First-principles data

[PBEsol] Hf₄Pt₃Au [Pm], Pd-for-Au substitution, 1 in 4: substitution energy = -0.35 eV
[r2SCAN] Y2CoAl4Ge2 [I4/mmm]: density of states within about 0.2 eV of the Fermi level = 0.223 states/eV per atom
[PBEsol] ordered Mo₀.₅W₀.₅Co₂Ni [Cmmm]: longitudinal speed of sound in a polycrystal = 6.321 km/s, transverse speed of sound in a polycrystal = 3.375 km/s, elastic Debye temperature = 500.4 K
[r2SCAN] Ni₃Cu₅ [Cmmm]: shear modulus (Hill average) = 65.13 GPa, Young's modulus (Hill average) = 175.1 GPa, Poisson's ratio (Hill average) = 0.344, longitudinal speed of sound in a polycrystal = 5.423 km/s, transverse speed of sound in a polycrystal = 2.643 km/s, elastic Debye temperature = 397.6 K
[PET-OMat-S (machine-learned potential)] ZrIn₂Al [I4/mmm], Ga-for-Al substitution, 1 in 9: substitution energy = -0.15 eV
[r2SCAN+rVV10] ordered Sn₀.₅Ge₀.₅S₀.₅Se₁.₅ [Cm], nanosheet, 2 layers (remark: doubtful): electron affinity = 5.55 eV
[PBEsol] NaTiS₂, (112̄0) surface slab, about 10 Å thick, with Ag for the outermost Na: work function = 4.53 eV
[HSE06+D3(BJ)] Bi₂OSF₂ [Pmc2₁], Sn-for-Bi substitution (7-fold site), 1 in 8: calculated gap between filled and empty levels = 1.341 eV, net spin moment of the cell = 1 μB, largest spin moment on one atom = 0.171 μB
[r2SCAN] V₂P [Pnma], Nb-for-vanadium substitution (13-fold site), 6.25% Nb: density of states within about 0.4 eV of the Fermi level = 0.741 states/eV per atom
[r2SCAN+SOC] Ir2Zn2B [P4/mbm], (100) surface, 11.3 Å film (remark: doubtful): density of states within about 0.2 eV of the Fermi level = 0.360 states/eV per atom
[rMS-RPBEl] FePt₂Pd₂Ni₃ [P2/m] (remark: doubtful: it includes the strain energy of another functional's geometry): formation energy = -0.10 eV per atom
[rMS-RPBEl] ordered Mg₀.₅Cd₀.₅Se [P4̄m2], Bi-for-Se substitution, 1 in 16 (remark: doubtful: it includes the strain energy of another functional's geometry): substitution energy = 3.21 eV
[PBEsol] Cr₂Si₂O₇ [C2/m] (remark: not the ground state): calculated widest gap near the Fermi level = 1.070 eV, calculated gap between filled and empty levels = 1.070 eV
[LDA] BS2 [P21/c], Zn substituting for B (site 2 of 2), 1 in 8: substitution energy = 1.14 eV
[PBEsol] Mg₂Zr₃Pd₃ [P6₃/mcm], neutral missing Pd atom, 32-atom cell, from the pure elements: formation energy = 2.60 eV
[PBEsol] La2AlSi [Amm2], (010) surface, 9.0 Å film: surface energy = 1.19 J/m²